According to DD-r²SCAN, Ca on Hf's site next to interstitial F in monoclinic HfO2 (P21/c) (net spin 1 μB at charge -2 and 0 μB at charge -3, in a metastable form at charge -2) (remark: one charge is never the lowest (negative U); the host also self-traps holes; from an extrapolated curve; such barriers missed their lab check, and real ones can be far lower) has a classical hole capture barrier at charge -3 from the configuration coordinate diagram of 0.15 eV.
According to r2SCAN meta-GGA, C on O's site in wurtzite ZnO (P63mc) (net spin 2 μB at charge 0 and 1 μB at charge -1) (remark: the carrier changes its orbital on the way; one charge would lose its carrier to a band; such barriers missed their lab check, and real ones can be far lower) has a classical electron capture barrier at charge 0 from the configuration coordinate diagram of 0.16 eV, a Marcus activation energy for electron capture by the defect in charge state 0 of 0.16 eV and an Eb (Marcus), hole capture, q = -1 of 0.24 eV.
According to r2SCAN meta-GGA, Co on Mg's site in MgO (Fm-3m) (net spin 0 μB at charge +1 and 1 μB at charge 0, in a metastable form at charge 0) (remark: the spin is unsure; a lower electronic state was found; a real capture probably passes through an excited state; from an extrapolated curve; such barriers missed their lab check, and real ones can be far lower) has a classical electron capture barrier at charge +1 from the configuration coordinate diagram of 0.64 eV.
At the DD-r²SCAN level, the vacancy-cadmium pair (V_{Ga}–Cd_{Ga}) in gallium mononitride (total magnetic moment 2 μB for q = -2 and 1 μB for q = -3) (remark: the pair isn't bound at some charges; such barriers missed their lab check, and real ones can be far lower) shows a classical electron capture barrier at charge -2 from the configuration coordinate diagram of 0.14 eV, a Marcus activation energy for electron capture by the defect in charge state -2 of 0.17 eV and an Eb (Marcus), hole capture, q = -3 of 1.28 eV.
According to HSE06 hybrid DFT, a manganese-on-titanium substitution (Mn_{Ti}) in anatase titanium(IV) oxide (total magnetic moment 4 μB for q = -1 and 5 μB for q = -2) (remark: the carrier changes its orbital on the way; the host also self-traps holes; from an extrapolated curve; such barriers missed their lab check, and real ones can be far lower) has a classical hole capture barrier at charge -2 from the configuration coordinate diagram of 0.35 eV and an Eb (Marcus), hole capture, q = -2 of 0.68 eV.
At the DD-r²SCAN level, the vacancy-scandium pair (V_{O}–Sc_{Hf}) in ordered Hf0.5Zr0.5O2 (Pc, no. 7) (O position, neighbour shell 2 Hf + 2 Zr averaging 2.19 Å, spin moment 0 μB at q = -1, 1 μB at q = -2) (remark: the pair isn't bound at some charges; from an extrapolated curve; such barriers missed their lab check, and real ones can be far lower) shows a classical electron capture barrier at charge -1 from the configuration coordinate diagram of 0.01 eV and a Marcus activation energy for electron capture by the defect in charge state -1 of 0.01 eV.
According to HSE06 hybrid DFT, a ruthenium-on-titanium substitution (Ru_{Ti}) in tetragonal strontium titanium oxide (total magnetic moment 2 μB for q = +2 and 3 μB for q = +1) (remark: the carrier changes its orbital on the way; depends on the cell's size; may include a distortion of the host itself; from an extrapolated curve; such barriers missed their lab check, and real ones can be far lower) has a classical hole capture barrier at charge +1 from the configuration coordinate diagram of 0.04 eV.
At the HISS level, the aluminum-aluminum pair (Al_{Si}–Al_{Si}) in 4H-carborundum (h-site Si next to h-site Si, N↑ − N↓ equivalent to 1 μB with defect charge -1 and 0 μB with defect charge -2) (remark: the pair isn't bound at some charges; such barriers missed their lab check, and real ones can be far lower) shows a classical electron capture barrier at charge -1 from the configuration coordinate diagram of 1.88 eV and an Eb (Marcus), hole capture, q = -2 of 0.18 eV.